Computed values

GGA-PBE predicts that the (101̄0) face of PbSnS₂ in R3̄m (slab thickness = 7.1 Å) has a calculated direct gap Eg,dir of 0.832 eV.
LDA predicts that the (010) surface of TaMo4 in Fmmm (4.5 Å film) has a density of states within about 0.2 eV of the Fermi energy of 0.985 states/eV per atom.
GGA-PBEsol gives Rh2P in Fm-3m an a of 5.483 Å. When it is measured, a = 5.51 Å (fluorite type).
PBEsol+D3(BJ) predicts that Ge substituting for Ga (next to 1 Ga and 3 Te) in Ga2TeSe in P63mc (1 in 16) (remark: doubtful: it includes the strain energy of another functional's geometry) has a substitution energy of 0.92 eV.
GGA-PBEsol predicts that the (0001) face of SiGe in P6₃/mmc (H-passivated thin film, t = 19.3 Å) has an ionization potential (IP) of 4.43 eV.
HSE06@PBE predicts that the (001) face of rock-salt lead selenide (slab thickness = 12.2 Å) has a calculated band gap of 1.25 eV. When bulk PbSe (cubic, Fm-3m) is measured, the band gap is 0.27 eV (300 K).
GGA-PBE gives orthorhombic tridymite (silica) in C222₁ a heat of formation of -2.80 eV per atom. In the lab, SiO2 (phase not stated) shows a formation enthalpy of -217.7 kcal/mol (298 K, crystalline).
r2SCAN+D4 predicts that the (110) face of zinc-blende cadmium oxide (slab thickness = 9.1 Å) has an ionization potential (IP) of 5.82 eV.